DFT results

With rev-vdW-DF2, we obtain for the band of the scissor of NH2 bonded to two Si (one mode per cell) at the reacting site before the step N-MoF5* + N2H4 → N-MoF4(NHNH2)* + HF (earlier: MoF6 binds at N-H and loses F as HF; one surface proton had also moved) on β-Si3N4(0001) with surface densities of 6.0 nm⁻² for NH2 and 6.0 nm⁻² for NH (A_cell = 1.5 nm²) (remark: such values missed their lab check in r2SCAN+rVV10) a harmonic wavenumber of 1547 1/cm.
With ωB97X-D3(BJ), we obtain for gaseous SiI2 (name: diiodosilylene) a harmonic normal-mode frequency no. 1 of 3 counted from the lowest of 93 1/cm, a harmonic normal-mode frequency no. 2 of 3 counted from the lowest of 371 1/cm and a harmonic normal-mode frequency no. 3 of 3 counted from the lowest of 375 1/cm.
Calculations on the band of the rock of CH3 bonded to Si (mixed with the antisymmetric Si-C stretch of CH3 bonded to Si; the 2nd highest in wavenumber of 3 such; 2 modes per cell) at the reacting site after the step O-H* + SiMe3(NMe2) → O-SiMe3* + HNMe2 on (001) facet of monoclinic HfO2 hydroxylated to 7.6 bridging OH sites per nm² (A_cell = 1.1 nm²) with DFT-PBEsol (remark: such values missed their lab check in r2SCAN+rVV10; the product may have lower forms) yield an ω_harm (intensity-weighted mean) of 733 1/cm.
Calculations on gaseous ZnCl(OH)⁺ (doublet, cation of: chloro(hydroxo)zinc) with ωB97X-D3(BJ) yield a harmonic normal-mode frequency no. 1 of 6 counted from the lowest of 89 1/cm, a harmonic normal-mode frequency no. 2 of 6 counted from the lowest of 93 1/cm, a harmonic normal-mode frequency no. 3 of 6 counted from the lowest of 355 1/cm, a harmonic normal-mode frequency no. 4 of 6 counted from the lowest of 523 1/cm, a harmonic normal-mode frequency no. 5 of 6 counted from the lowest of 600 1/cm and a harmonic normal-mode frequency no. 6 of 6 counted from the lowest of 3602 1/cm.
With r2SCAN+rVV10, we obtain for a gain peak (mostly the Si-H stretch of SiH bonded to three C) in the infrared difference spectrum (after less before, reacting groups only, field normal to the surface, 20 cm-1 line width) of the step Si-H* + MoO2Cl2 → Si-MoO2Cl* + HCl on 4H-SiC(0001), with one H on each top Si atom (1.0 nm² cell) (remark: the product may have lower forms) a harmonic wavenumber of 2222 1/cm.
Calculations on the band of the wag of AsH2 bonded to Si (one mode per cell) at the reacting site after the step AsH3(g) → AsH2* + H* (at neighbouring atoms of two dimers in one row (bare Si and bare Ge)) on clean Si(001)-2×1 (2.4 nm² cell) with rev-vdW-DF2 (remark: the product may have lower forms) yield a harmonic wavenumber of 570 1/cm.
With DFT-PBEsol, we obtain for the band of the symmetric C-H stretch of CH3 bonded to Si (one mode per cell) at the reacting site after the step SiH3CH3(g) → SiH2CH3* + H* (at two bonded surface atoms (bare Ge and bare Ge)) on otherwise H-terminated Ge(110) (A_cell = 1.4 nm²) (remark: the product may have lower forms) a harmonic wavenumber of 2954 1/cm.
With rev-vdW-DF2, we obtain for the band of the O-H stretch of OH bonded to Al (7 modes per cell) on hydroxyl-covered α-Al2O3(0001) with terminal OH at 5.1/nm² and bridge-bonded OH at 5.1/nm² (A_cell = 1.4 nm²) (remark: such values missed their lab check in r2SCAN+rVV10) an ω_harm (intensity-weighted mean) of 3752 1/cm.
With DFT-PBEsol, we obtain for the band of the in-plane vibration of H bonded to three Ru (the higher in wavenumber of 2 such; one mode per cell) at the reacting site after the step aniline → NHPh* + H* (aniline dissociates at a bond to H) on adsorbate-free Ru(0001) (A_cell = 1.0 nm²) (remark: such values missed their lab check in r2SCAN+rVV10; the product may have lower forms) a harmonic wavenumber of 841 1/cm.
Calculations on gaseous WBr3⁻ (quintet, anion of: tungsten tribromide) with ωB97X-D3(BJ) yield a harmonic normal-mode frequency no. 1 of 6 counted from the lowest of 34 1/cm, a harmonic normal-mode frequency no. 2 of 6 counted from the lowest of 57 1/cm, a harmonic normal-mode frequency no. 3 of 6 counted from the lowest of 72 1/cm, a harmonic normal-mode frequency no. 4 of 6 counted from the lowest of 202 1/cm, a harmonic normal-mode frequency no. 5 of 6 counted from the lowest of 231 1/cm and a harmonic normal-mode frequency no. 6 of 6 counted from the lowest of 245 1/cm.
With RPBE at r2SCAN's lattice, we obtain for a vacancy on the Si sublattice paired with a C dopant on a Si site in alpha-quartz SiO2 (space group P3221, No. 154) (charge 0, C1 symmetry, local vibrational mode: the 3rd highest of 5, in a phonon gap) (remark: its lab check passed, but had no case like this; may depend on the cell's size and k-points) a harmonic wavenumber of 898 1/cm.
Calculations on an interstitial N atom in ZnGaInO4 (space group P2/m, No. 10) (Ga and Zn ordered in rows, charge +3, C1 symmetry, local vibrational mode: the highest of 3 found about its light atoms, mainly a stretch of O-N) with PBEsol at r2SCAN's lattice (remark: its lab check passed, but had no case like this; further local modes may be missing) yield a harmonic wavenumber of 1300 1/cm.
With HSE06 at r2SCAN's lattice, we obtain for F on O's site next to interstitial H in ZrSiO4 (space group I41/amd) (charge -1, C1 symmetry, local vibrational mode: the 2nd highest of 4, a bend or wag of H across its bond to Si) a harmonic wavenumber of 1353 1/cm.
Calculations on an interstitial B atom in zinc blende SiGe (an ordered alloy, charge +1, C3v symmetry, local vibrational mode: the 3rd highest of 3 found about its light atoms, mostly of atoms other than the defect's B, 2-fold degenerate, in a phonon gap) with RPBE at r2SCAN's lattice (remark: its lab check passed, but had no case like this; the structure may be metastable in r2SCAN; further local modes may be missing) yield a harmonic frequency calculated in the 64-atom host supercell with one k-point of 258 1/cm.
With DFT-PBEsol, we obtain for Mg on B's site next to interstitial H in h-BN (space group P63/mmc) (at the measured lattice, charge 0, Cs symmetry, local vibrational mode: the only one, mainly a stretch of N-H) a harmonic wavenumber of 3201 1/cm.
Calculations on a vacancy on the In sublattice paired with a N dopant on an O site in cubic In2O3 (charge +2, C1 symmetry, local vibrational mode: the highest of 3 found about its light atoms) with DFT-r2SCAN (remark: its lab check passed, but had no case like this; the defect has a further local mode, which wasn't calculated) yield a harmonic wavenumber of 1325 1/cm, a harmonic LVM frequency (defect nitrogen as ¹⁵N instead of ¹⁴N) of 1303 1/cm and a harmonic vibrational frequency with ¹⁸O substituted for ¹⁶O at an O site 1.25 Å from the defect N atom of 1300 1/cm.
With DFT-r2SCAN, we obtain for an interstitial H atom paired with a vacancy on the Ga sublattice in wurtzite GaN (space group P63mc, No. 186) (charge -2, Cs symmetry, local vibrational mode: the highest of 4, mainly a stretch of N-H) a harmonic wavenumber of 3238 1/cm, an ω_harm (defect H → D) of 2367 1/cm and a harmonic vibrational frequency with one ¹⁴N atom 1.03 Å from the defect's H replaced by ¹⁵N of 3231 1/cm.
Calculations on the band of the bend of OH bonded to three Zn (the higher in wavenumber of 2 such; 2 modes per cell) at the reacting site before the step O-H* + SiMe3(NMe2) → O-SiMe3* + HNMe2 on hydroxylated (0001) surface of wurtzite ZnO with 5.6 bridging OH groups per nm² (A_cell = 1.1 nm²) with rev-vdW-DF2 (remark: such values missed their lab check in r2SCAN+rVV10; the slab has an unscreened polarization field) yield an ω_harm (intensity-weighted mean) of 584 1/cm.
With ωB97X-D3(BJ), we obtain for gaseous TiF3⁺ (singlet, cation of: titanium trifluoride) a harmonic normal-mode frequency no. 1 of 6 counted from the lowest of 146 1/cm, a harmonic normal-mode frequency no. 2 of 6 counted from the lowest of 215 1/cm, a harmonic normal-mode frequency no. 3 of 6 counted from the lowest of 220 1/cm, a harmonic normal-mode frequency no. 4 of 6 counted from the lowest of 831 1/cm, a harmonic normal-mode frequency no. 5 of 6 counted from the lowest of 915 1/cm and a harmonic normal-mode frequency no. 6 of 6 counted from the lowest of 915 1/cm.
Calculations on the band of the O-H stretch of hydrogen-bonded OH bonded to three Mg (2 modes per cell) at the reacting site after the step O-H* + MoO2Cl2 → O-MoO2Cl* + HCl on hydroxylated MgO(111), with 13.1 bridging OH per nm² (A_cell = 0.9 nm²) with DFT-PBEsol (remark: such values missed their lab check in r2SCAN+rVV10; the product may have lower forms) yield an ω_harm (intensity-weighted mean) of 3608 1/cm.
With ωB97X-D3(BJ), we obtain for gaseous AsI3⁻ (doublet, anion of: arsenic triiodide) a harmonic normal-mode frequency no. 1 of 6 counted from the lowest of 30 1/cm, a harmonic normal-mode frequency no. 2 of 6 counted from the lowest of 58 1/cm, a harmonic normal-mode frequency no. 3 of 6 counted from the lowest of 62 1/cm, a harmonic normal-mode frequency no. 4 of 6 counted from the lowest of 135 1/cm, a harmonic normal-mode frequency no. 5 of 6 counted from the lowest of 146 1/cm and a harmonic normal-mode frequency no. 6 of 6 counted from the lowest of 252 1/cm.
With DFT-r2SCAN, we obtain for an interstitial H atom paired with an Y dopant on a Hf site in ZrHfO4 (space group Pc, No. 7) (polar orthorhombic phase, Hf and Zr in alternate (001) planes, charge -2, C1 symmetry, local vibrational mode: the highest of 3) a harmonic wavenumber of 1488 1/cm and an ω_harm (defect H → D) of 1065 1/cm.